Calculated properties

dipotassium hexafluorozirconate (space group P6̄2m), fixed K₂UF₆ cell / HSE06 / calculated smallest direct gap: 8.731 eV